DFT results

triclinic KRbAl2As2O (P-1, #2) by DFT (r2SCAN) (remark: doubtful) -> hole effective mass (harmonic mean over directions) 0.480 m0
trigonal CsMnInCl6 (P312, #149) by DFT (r2SCAN) (remark: doubtful) -> hole effective mass (harmonic mean over directions) 4.949 m0
K2Rb2CdP2 (R3m) by DFT (PBEsol) -> hole effective mass (harmonic mean over directions) 2.276 m0, G_H 7.62 GPa, VRH-averaged elastic modulus E 19.83 GPa, maximum phonon frequency at Γ (simulation cell) 342.3 1/cm, alloy formation enthalpy from the R-3m parent compounds Rb4CdP2 and K4CdP2 5.493 meV atom⁻¹, ν_VRH 0.301
triclinic ScSe2 (P-1, #2), two-dimensional crystal, 1L by SCAN+rVV10 (remark: doubtful) -> hole effective mass (harmonic mean over directions) 0.874 m0
orthorhombic Sr3TaN3 (Cmcm, #63) by DFT (r2SCAN) (remark: doubtful) -> hole effective mass (harmonic mean over directions) 1.373 m0
rhombohedral AlGaPbBr6 (R3, #146) by optPBE-vdW -> hole effective mass (harmonic mean over directions) 1.377 m0, alloy formation enthalpy from the R3 parent compounds Ga2PbBr6 and Al2PbBr6 -18.77 meV atom⁻¹
Al5P4As (Cm) by DFT (r2SCAN) -> hole effective mass (harmonic mean over directions) 0.386 m0
tetragonal TlCuS (P4/nmm, #129) by r²SCAN+rVV10 (remark: doubtful: the gap is so narrow that the bands may be inverted) -> hole effective mass (harmonic mean over directions) 0.541 m0
monoclinic ScIn3Al3N7 (Cm, #8) by DFT (r2SCAN) -> hole effective mass (harmonic mean over directions) 0.971 m0
tetragonal CsCdBr2Cl (P4/mmm, #123) by LAK (remark: doubtful) -> hole effective mass (harmonic mean over directions) 0.784 m0
BiSb3Te6 (Pm) by GLLB-SC -> hole effective mass (harmonic mean over directions) 0.188 m0
orthorhombic Zn2GaNO2 (Cmc2_1, #36) by DFT (r2SCAN) -> hole effective mass (harmonic mean over directions) 0.643 m0
KLi2AsBr6 (R-3) by PBEsol+D3 -> hole effective mass (harmonic mean over directions) 2.186 m0
monoclinic As2O3 (C2, #5), two-dimensional crystal, 4 layers thick by BEEF-vdW -> hole effective mass (harmonic mean over directions) 1.111 m0
tetragonal Sc2SiO5 (I4_1/amd, #141) by MGGAC -> hole effective mass (harmonic mean over directions) 1.769 m0
SrHN (Cmcm) by mBEEF -> hole effective mass (harmonic mean over directions) 0.677 m0
monoclinic Cs2SrSn2Se4 (C2/m, #12) by DFT (PBEsol) (remark: doubtful) -> hole effective mass (harmonic mean over directions) 0.540 m0
ZrSn2S4Se2 (C2/m), sheet, 2 layers by r²SCAN+D3(BJ) -> hole effective mass (harmonic mean over directions) 0.485 m0
monoclinic CaZnAs (C2/m, #12) by r²SCAN+rVV10 -> hole effective mass (harmonic mean over directions) 0.747 m0
triclinic Cu2Al2TeSeS2 (P1, #1) by DFT (r2SCAN) (remark: doubtful) -> hole effective mass (harmonic mean over directions) 0.566 m0
monoclinic AsS2 (C2, #5), two-dimensional crystal, 1L by r²SCAN+D3(BJ)-ATM -> hole effective mass (harmonic mean over directions) 0.535 m0
Mg3ZnAg2F10 (Cm) by DFT-LDA (remark: doubtful) -> hole effective mass (harmonic mean over directions) 3.590 m0
rhombohedral Co3RhTe4Br4 (R3m, #160) by HLE17 -> hole effective mass (harmonic mean over directions) 1.529 m0
monoclinic Ag2AuGaF6 (C2/m, #12) by DFT (r2SCAN) -> hole effective mass (harmonic mean over directions) 2.426 m0